Simulation summary

With DD-r²SCAN, we obtain for B$_{\mathrm{Ga}}$–Fe$_{\mathrm{Ga}}$ in α-GaN (global-minimum configuration found for each charge state) (remark: not checked against measurements) a min eig(P$_{ij}$), elastic dipole tensor, q = +1, E$_{F}$ − E$_{VBM}$ = 0 (positive for expansion) of -14.0 eV, a middle of the three eigenvalues of the elastic dipole P, charge state q = +1, Fermi level pinned at the VBM, P > 0 for expansion of -9.9 eV and a P$_{max}$(q = +1, E$_{F}$ = E$_{VBM}$), largest eigenvalue of the elastic dipole tensor (positive = expansion) of 0.0 eV. With DD-r²SCAN, we obtain for La on Al's site next to Si on Al's site in alpha-Al2O3 (space group R-3c) (in its lowest form at each charge) (remark: not checked against measurements) a min eig(P$_{ij}$), elastic dipole tensor, q = -1, E$_{F}$ − E$_{VBM}$ = 0 (positive for expansion) of 31.1 eV, a middle of the three eigenvalues of the elastic dipole P, charge state q = -1, Fermi level pinned at the VBM, P > 0 for expansion of 54.3 eV and a P$_{max}$(q = -1, E$_{F}$ = E$_{VBM}$), largest eigenvalue of the elastic dipole tensor (positive = expansion) of 61.0 eV. With DD-r²SCAN, we obtain for F$_{\mathrm{O}}$–Lu$_{\mathrm{Hf}}$ in monoclinic HfO$_{2}$ (global-minimum configuration found for each charge state) (remark: the supercell may bias an open shell's anisotropy; not checked against measurements) a min eig(P$_{ij}$), elastic dipole tensor, q = +1, E$_{F}$ − E$_{VBM}$ = 0 (positive for expansion) of 4.1 eV, a middle of the three eigenvalues of the elastic dipole P, charge state q = +1, Fermi level pinned at the VBM, P > 0 for expansion of 6.9 eV and a P$_{max}$(q = +1, E$_{F}$ = E$_{VBM}$), largest eigenvalue of the elastic dipole tensor (positive = expansion) of 8.8 eV. Calculations on Cl$_{\mathrm{C}}$–P$_{\mathrm{Si}}$ in 4H-SiC (global-minimum configuration found for each charge state) with HSE06 (remark: not checked against measurements) yield a min eig(P$_{ij}$), elastic dipole tensor, q = +1, E$_{F}$ − E$_{VBM}$ = 0 (positive for expansion) of 13.5 eV, a middle of the three eigenvalues of the elastic dipole P, charge state q = +1, Fermi level pinned at the VBM, P > 0 for expansion of 16.3 eV and a P$_{max}$(q = +1, E$_{F}$ = E$_{VBM}$), largest eigenvalue of the elastic dipole tensor (positive = expansion) of 19.3 eV. With r²SCAN, we obtain for Na on Mg's site next to Na on Mg's site in MgO (space group Fm-3m) (in its lowest form at each charge) (remark: the pair may not be bound; not checked against measurements) a min eig(P$_{ij}$), elastic dipole tensor, q = -2, E$_{F}$ − E$_{VBM}$ = 0 (positive for expansion) of 11.9 eV, a middle of the three eigenvalues of the elastic dipole P, charge state q = -2, Fermi level pinned at the VBM, P > 0 for expansion of 12.5 eV and a P$_{max}$(q = -2, E$_{F}$ = E$_{VBM}$), largest eigenvalue of the elastic dipole tensor (positive = expansion) of 13.9 eV. With HSE06, we obtain for Al$_{\mathrm{Ge}}$–V$_{\mathrm{O}}$ in α-quartz GeO$_{2}$ (space group P3$_{1}$21) (global-minimum configuration found for each charge state) (remark: the pair may not be bound; not checked against measurements) a min eig(P$_{ij}$), elastic dipole tensor, q = -1, E$_{F}$ − E$_{VBM}$ = 0 (positive for expansion) of -4.6 eV, a middle of the three eigenvalues of the elastic dipole P, charge state q = -1, Fermi level pinned at the VBM, P > 0 for expansion of -0.1 eV and a P$_{max}$(q = -1, E$_{F}$ = E$_{VBM}$), largest eigenvalue of the elastic dipole tensor (positive = expansion) of 2.5 eV. Calculations on C$_{\mathrm{Si}}$–Ge$_{\mathrm{Si}}$ in quartz (SiO$_{2}$) (space group P3$_{2}$21) (global-minimum configuration found for each charge state) with r²SCAN (remark: the supercell may bias an open shell's anisotropy; not checked against measurements) yield a min eig(P$_{ij}$), elastic dipole tensor, q = +1, E$_{F}$ − E$_{VBM}$ = 0 (positive for expansion) of -5.6 eV, a middle of the three eigenvalues of the elastic dipole P, charge state q = +1, Fermi level pinned at the VBM, P > 0 for expansion of -4.8 eV and a P$_{max}$(q = +1, E$_{F}$ = E$_{VBM}$), largest eigenvalue of the elastic dipole tensor (positive = expansion) of 2.4 eV. Calculations on F$_{\mathrm{O}}$–Mg$_{\mathrm{Al}}$ in rhombohedral LaAlO$_{3}$ (global-minimum configuration found for each charge state) with HSEsol (remark: rough, as the host's stress is far from linear; not checked against measurements) yield a lowest eigenvalue of the elastic dipole tensor in charge state 0 (positive for lattice expansion) of 7.0 eV, a second-largest principal component of the elastic dipole tensor for charge state 0 (positive if the defect expands the lattice) of 8.9 eV and an elastic dipole tensor, max. principal value (q = 0, > 0 for expansion) of 9.6 eV.